Computed values

Crystal & Space group & System & Functional & Remark & Result & lab value \\
\hline
GeVCSn & Pmm2, #25 & - & MACE-MPA-0 (machine-learned potential) & doubtful: it relaxed to a cell whose proportions differ from the given one's by over 8% & ΔH_f 0.5 eV per atom & - \\
PbAl2ZrO6 & R32, #155 & in the BaAl2ZrO6 lattice & HSE06@PBE & - & theoretical direct gap E_g,dir 4.363 eV & - \\
tetragonal bilayer strontium ruthenate & - & - & DFT (PBEsol) & - & ΔH_f -2.1 eV per atom & - \\
TiO2 & Fd-3m & -2.25% biaxial strain in the (110) plane & DFT (PBEsol) & - & theoretical density 1.855 g/cm^3; mean distance to the closest neighbouring atom 1.797 Å; minimum distance from O to its nearest neighbors 1.792 Å; d_max from O to its first coordination shell 1.806 Å; relative change in the (110) interplanar spacing 3.055 % & unstrained TiO2 (tetragonal): density 4.23 g/cm³ (298 K) \\
fluorite-type cobalt disilicide & - & biaxial ε_∥ = -2.25%, (111) plane & DFT (PBE) & - & density of states N(E) averaged over approximately E_F ± 0.2 eV 0.345 states/eV per atom; average band velocity magnitude at E_F 7.348 10⁵ m/s; total energy per atom referenced to zero strain 13.62 meV atom⁻¹; mean in-plane stress (negative in compression) -7.401 GPa & - \\
GaAlAs2 & P3m1, #156 & - & PBE+D4 & - & theoretical electronic band gap 0.7 eV & - \\
Mn2Fe3Co3 & Pmm2, #25 & [100] axis strained uniaxially by +1.2% & DFT (PBE) & doubtful & theoretical electronic band gap 0.0 eV & - \\
Na2NiO2 & I4/mmm, #139 & - & MACE-MPA-0 (machine-learned potential) & not the ground state & arithmetic mean of the Voigt and Reuss shear moduli 24.38 GPa; isotropic Young's modulus in the Voigt–Reuss–Hill (VRH) scheme 61.04 GPa; elastic stiffness coefficient c11 67.77 GPa; elastic stiffness coefficient c12 23.83 GPa; elastic stiffness coefficient c13 21.46 GPa; elastic stiffness coefficient c33 106.2 GPa & - \\
Au3CuSn4 & P2/m, #10 & [001] axis strained uniaxially by +3% & r2SCAN meta-GGA & - & density of states N(E) averaged over approximately E_F ± 0.2 eV 0.330 states/eV per atom; total energy per atom referenced to zero strain 2.180 meV atom⁻¹; applied uniaxial stress (σ > 0 for tension) 1.181 GPa & - \\
Sc2LuAlO6 & R3, #146 & - & DFT (PBE) & - & elastic stiffness coefficient c13 108.6 GPa; elastic stiffness coefficient c33 254.8 GPa; elastic stiffness coefficient c44 83.15 GPa; polycrystalline Poisson's ratio ν (Hill average) 0.300; aggregate compressional wave velocity V_P 7.155 km s⁻¹; speed of sound (shear waves, polycrystal) 3.822 km s⁻¹ & - \\
LiNbS3 & R3c, #161 & biaxial ε_∥ = -4.5%, (0001) plane & DFT (PBE) & - & hole effective mass (harmonic mean over directions) 0.589 m_0; total energy per atom referenced to zero strain 23.11 meV atom⁻¹; mean in-plane stress (negative in compression) -4.364 GPa & - \\
MgCd5S3Se3 & P3m1, #156 & - & DFT (PBE) & - & hole effective mass (harmonic mean over directions) 0.322 m_0 & - \\